We ran r²SCAN+rVV10 on monoclinic MgZnBi in C2/m and found that its states at the Fermi level is 0.19 per eV per atom.

When monoclinic USbSe<sub>4</sub> in C2/m is calculated with r²SCAN+rVV10, the hole mass (at 11° from the normal to the ab plane) is 0.42 m_e, the hole mass (along b) is 0.86 m_e and the hole mass (at 11° from a) is 1.9 m_e.

When cubic MgRhCuAg in F-43m is calculated with r2SCAN, the shear modulus is 45.7 GPa, the Young's modulus is 123 GPa, the Poisson ratio is 0.34, the density is 8.54 g/cm³, the hydrostatic bulk modulus is 130 GPa and the universal anisotropy index is 3.1.

We ran r²SCAN+rVV10 on B1 terbium antimonide and found that its shear modulus is 42.0 GPa, its Young's modulus is 104 GPa, its Poisson ratio is 0.24, its density is 7.88 g/cm³, its hydrostatic bulk modulus is 67.0 GPa and its universal anisotropy index is 1.3.

When orthorhombic GaSiP<sub>3</sub> in Pnma is calculated with r2SCAN, the nearest neighbours (P–P) is 2.17 Å, the nearest neighbours (Si–P) is 2.23 Å and the nearest neighbours (Ga–P) is 2.44 Å.

When rhombohedral NH<sub>4</sub>YbCl<sub>3</sub> in R3 is calculated with r2SCAN, the electron mass (in the ab plane) is 0.47 m_e and the electron mass (along c) is 0.45 m_e.

When monoclinic YMg<sub>11</sub>Zn in C2/m is calculated with r2SCAN, the interband ε2 (0.5 eV) is 108, the interband ε2 (0.75 eV) is 72, the interband ε2 (1 eV) is 59, the interband ε2 (1.25 eV) is 52, the interband ε2 (1.5 eV) is 40 and the interband ε2 (2 eV) is 22.

When tetragonal Zr<sub>4</sub>ZnGa in P4/mcc is calculated with r2SCAN, the bulk modulus is 106 GPa.